Calculated properties

Al2O3(0001) (α phase, clean surface), ordered monolayer of the phosphonic acid C12H11O3P (R-PO(OH)2 → RPO3H* + H*, R = biphenyl-4-yl, H* on a surface anion), 3.41 molecules/nm², 2 per cell by BEEF-vdW on rev-vdW-DF2 geometries (remark: not checked against measurements; protons moved, so the layer isn't quite the equation's product; includes a rearrangement of the surface) => per-molecule reaction energy ΔE_r (from the uncoated surface and gaseous reactant, ΔE_r < 0 favorable) -3.64 eV